Computed values

r2SCAN meta-GGA run on ordered Sn₀.₁₂₅Si₀.₈₇₅ [I4̄2m], phosphorus-for-silicon substitution (P_Si) (site 1 of 3), 1/28 substitution finished: lattice parameter along the a axis = 5.598 Å, lattice parameter c = 10.97 Å, average distance from the impurity site to the 4 nearest atoms = 2.352 Å, per-atom volume change ΔV/V_0 = -0.669 %
GGA-PBE run on PtZrSi [F4̄3m], niobium-for-zirconium substitution (Nb_Zr), 1/8 substitution finished: lattice parameter along the a axis = 6.114 Å, average distance from the impurity site to the 4 nearest atoms = 2.581 Å, per-atom volume change ΔV/V_0 = -0.770 %
r2SCAN meta-GGA run on Nb₃ZrSi₂C₆ [P3m1], nitrogen-for-carbon substitution (N_C) (site 5 of 6), N doping level: 16.7% finished: lattice parameter along the a axis = 3.290 Å, lattice parameter c = 16.70 Å, mean nearest-neighbor distance d_NN of the dopant site = 1.782 Å, per-atom volume change ΔV/V_0 = -1.764 %
PBE+D3(BJ) run on 2H-WSe₂, sulfur-for-selenium substitution (S_Se), 1/16 substitution finished: lattice parameter along the a axis = 3.272 Å, lattice parameter c = 12.76 Å, average distance from the impurity site to the 3 nearest atoms = 2.411 Å, per-atom volume change ΔV/V_0 = -0.697 %
GGA-PBE run on calcite-type FeBO3 [R-3c], Zn substituting for Fe, 1 in 8 finished: lattice parameter along the a axis = 4.658 Å, lattice parameter c = 14.67 Å, average distance from the impurity site to the 6 nearest atoms = 2.129 Å, per-atom volume change ΔV/V_0 = 0.087 %
GGA-PBEsol run on lonsdaleite (C) [P6₃/mmc], nitrogen substitutional (N_C), 1/48 substitution finished: lattice parameter along the a axis = 2.496 Å, lattice parameter c = 4.157 Å, average distance from the impurity site to the 4 nearest atoms = 1.560 Å, per-atom volume change ΔV/V_0 = -0.296 %
GGA-PBEsol run on PbGeSSe [Pmn2₁] finished: lattice parameter along the a axis = 4.024 Å, lattice constant b = 11.55 Å, lattice parameter c = 4.110 Å, mass density = 6.795 g cm⁻³, ⟨d_NN⟩ = 2.687 Å, shortest interatomic distance = 2.618 Å
GGA-PBE run on TiZrN [Cmmm], oxygen-for-nitrogen substitution (O_N) (next to 2 Ti and 4 Zr), O doping level: 12.5% finished: lattice parameter along the a axis = 7.034 Å, lattice constant b = 7.681 Å, lattice parameter c = 3.170 Å, average distance from the impurity site to the 6 nearest atoms = 2.227 Å, per-atom volume change ΔV/V_0 = -0.056 %
GGA-PBEsol run on ZrTiO4 [C2] (remark: doubtful) finished: lattice parameter along the a axis = 5.523 Å, lattice constant b = 5.533 Å
DFT-LDA run on chalcopyrite SnZnSb₂ finished: lattice parameter along the a axis = 6.220 Å, lattice parameter c = 12.50 Å, mass density = 5.871 g cm⁻³, ⟨d_NN⟩ = 2.650 Å, shortest interatomic distance = 2.597 Å; vs measured: a = 6.273, c = 12.546 Å (chalcopyrite, 298 K), density 5.752 g/cm³ (chalcopyrite, X-ray)
PBE+D3(BJ) run on SnHfS₂Se₂ [P3m1] finished: lattice parameter along the a axis = 3.707 Å, lattice parameter c = 11.85 Å
r2SCAN meta-GGA run on Na₂K₂OI₂ [I4/mmm] finished: lattice parameter along the a axis = 5.268 Å, lattice parameter c = 15.59 Å, mass density = 3.026 g cm⁻³, ⟨d_NN⟩ = 2.597 Å, mean nearest-neighbor distance d_NN(I) = 3.125 Å
PBE+D3(BJ) run on SiC [C2/m], oxygen-for-carbon substitution (O_C), 1/14 substitution finished: lattice parameter along the a axis = 3.780 Å, lattice constant b = 9.647 Å, lattice parameter c = 3.119 Å, mean nearest-neighbor distance d_NN of the dopant site = 1.492 Å, per-atom volume change ΔV/V_0 = -0.850 %
GGA-PBEsol run on B20 CoSi, germanium-for-silicon substitution (Ge_Si), 1/16 substitution finished: lattice parameter along the a axis = 4.398 Å, average distance from the impurity site to the 13 nearest atoms = 2.550 Å, per-atom volume change ΔV/V_0 = 0.795 %
GGA-PBEsol run on MgZn4SSe4 [R3m], B substituting for Zn (site 2 of 4), 1 in 12 finished: lattice parameter along the a axis = 3.969 Å, lattice parameter c = 48.38 Å, average distance from the impurity site to the 4 nearest atoms = 2.022 Å, per-atom volume change ΔV/V_0 = -1.769 %
GGA-PBEsol run on AuPt [P4/mmm] finished: lattice parameter along the a axis = 2.808 Å, lattice parameter c = 4.091 Å, mass density = 20.19 g cm⁻³, ⟨d_NN⟩ = 2.808 Å, shortest interatomic distance = 2.808 Å